Computed values

According to HSE06 hybrid DFT, F on O's site in HfO2 (Pca21) (charge 0, spin 1/2, on the O site with 3 Hf at a mean 2.10 Å, about C1 symmetry, nucleus: O with 4 Hf at 2.12 to 2.21 Å, 2.14 Å from the atom with the most spin) (remark: this charge is never the stable one; the electron may be partly the host's own) has a smallest-magnitude principal value of the ¹⁷O hyperfine tensor of -1.92 MHz, a ¹⁷O HFC principal value A_ii (second largest in magnitude) of -2.79 MHz, an oxygen-17 hyperfine interaction tensor eigenvalue farthest from zero of -24.3 MHz and a core correction A_1c to the ¹⁷O Fermi-contact hyperfine coupling of 4.59 MHz.
According to harmonic transition-state theory on optB88-vdW//rev-vdW-DF2, the reaction Al(hfac)Cl* → AlCl* + hfac* on Al-terminated θ-CuAl2(001) (hfac: hexafluoroacetylacetonate) (remark: the same calculation in rev-vdW-DF2 missed its lab check on barriers; DFT didn't follow the whole path) has a log10 of the forward rate coefficient in s⁻¹ at 200 °C of 4.2, a log10 of the forward rate coefficient in s⁻¹ at 300 °C of 5.8 and a log10 of the forward rate coefficient in s⁻¹ at 400 °C of 6.9.
According to DD-r2SCAN, the In vacancy complexed with a Li-for-Zn substitution (V(In)–Li(Zn)) in InGaZnO4 (#10) (cation-ordered structure, lowest-energy configuration for each charge state) (remark: the pair may not be bound; the supercell may bias an open shell's anisotropy; not checked against measurements) has a P_min (q = -3, E_F at VBM), lowest principal value of the elastic dipole tensor P_ij (P > 0 for expansion) of -4.1 eV, a second-largest principal value of the elastic dipole tensor P_ij at q = -3 with the Fermi level at the valence band edge (positive sign for expansion) of 0.3 eV and a P_1 in the -3 charge state for E_F = E_v (elastic dipole principal values ordered P_1 ≥ P_2 ≥ P_3, positive for dilatation of the crystal) of 3.1 eV.
At the r2SCAN+rVV10 with PBEsol's Born charges and ε∞ level, (In, Sb) co-doped rutile TiO2 with 2 In and 2 Sb on Ti sites in 8 formula units (lowest arrangement found, stress-free, space group C2/m, the ideal rutile cell's axes a ≤ b, single domain at 0 K and fixed strain) (remark: this method missed its lab check; a very soft mode makes the permittivity uncertain along one axis; functionals disagree over twofold along one direction; functionals disagree on whether it's polar; undoped rutile TiO2 comes out much too soft) shows an orientationally averaged static dielectric constant of 770, a static dielectric constant ε_0 in the a direction of 24.8, a static permittivity in the b direction of 24.8 and a static ε_r along c of 2270.
At the scalar-relativistic CCSD(T) level, a pair of neutral Be and Xe atoms in vacuum (lowest-energy electronic solution found, classical scattering integral over the repulsive part of the pair potential, energy as E_CM) (remark: not checked against measurements) shows a cross section for momentum transfer at an energy of 100 eV of 2.92 Å² and a cross section for momentum transfer at an energy of 300 eV of 1.49 Å².
At the RPBE//rev-vdW-DF2 level, Rh(acac) adsorbed on Al/Rh-terminated RhAl(110) (acac: acetylacetonate) (remark: the same calculation in rev-vdW-DF2 missed its lab check) shows a formation energy referenced to solid Rh and gas-phase CH4, H2O and H2 of 6.92 eV.
According to harmonic transition-state theory on rev-vdW-DF2, ring opening of adsorbed cyclo[CCCHCHCH] to CCHCHCHC* on Mo(110) (remark: this method missed its lab check on barriers) has a log10 of the forward rate coefficient in s⁻¹ at 200 °C of 5.1, a log10 of the forward rate coefficient in s⁻¹ at 300 °C of 6.5, a log10 of the forward rate coefficient in s⁻¹ at 400 °C of 7.5 and a decadic logarithm of the backward rate coefficient in s⁻¹ at 300 °C of 2.2.
According to BEEF-vdW on rescaled rev-vdW-DF2 geometries, tungsten incorporated at one Si lattice site 1.9 Å beneath the NbSi2(10-12) surface (Si-terminated) (remark: the same calculation in rev-vdW-DF2 missed its lab check on pure metals) has a reaction energy ΔE for host + W(s) → W-substituted host + Si(s) of 2.09 eV and a seg. energy (ref. like site at depth 4.1 Å, negative favors this site) of -0.32 eV.
At the optB88-vdW//rev-vdW-DF2 level, the reaction 10/13 Al3Ta(s) + Ta(CH3)3Cl2(g) → 0.4103 Al4C3(s) + 2/3 AlCl3(s) + 23/13 TaC(s) + 9/2 H2(g) (remark: this method missed its lab check, putting depositions too far uphill) shows an E_elec(products) − E_elec(reactants) of -2.87 eV, a Gibbs reaction energy at 200 °C, all gases at 1 bar each of -5.04 eV, a Gibbs reaction energy at 300 °C, all gases at 1 bar each of -5.33 eV and a Gibbs reaction energy at 400 °C, all gases at 1 bar each of -5.62 eV.
At the DFT-LDA level, tetragonal (P42/nmc) HfO2 with Si on 6.25% of the cation sites (clamped to the polar phase's (111) plane at +2% biaxial strain, in its own lowest orientation, one quasi-random Hf30Si2O64 cell) (remark: not checked against measurements; the tetragonal cell is distorted, and is tetragonal only on average) shows a pseudocubic short-axis length of 4.982 Å, a middle pseudocubic lattice parameter of 5.071 Å and a length of the longest pseudocubic cell edge of 5.134 Å.
According to scalar-relativistic r2SCAN, a pair of neutral Li and Sr atoms in vacuum (most stable electronic state found, E = 0 for the dissociated atoms) (remark: not checked against measurements) has an interatomic potential at 0.8 Å of 75.36 eV, an interatomic potential at 0.9 Å of 51.99 eV, an interatomic potential at 1 Å of 36.17 eV, an interatomic potential at 1.1 Å of 25.23 eV, an interatomic potential at 1.2 Å of 17.68 eV and an interatomic potential at 1.3 Å of 12.51 eV.
At the LDA on r2SCAN+rVV10 geometries level, the 180° DW on (010) in o-Hf0.625Zr0.375O2 (Pca21) (continuous tetragonal order, polar layers lined up across the wall, single disorder realization, 216 sites) (remark: not checked against measurements) shows an E_DW of 415 mJ/m² and a mean barrier for the wall to move one step, held flat (with oxygen staying in its cation tetrahedron) of 34 mJ/m².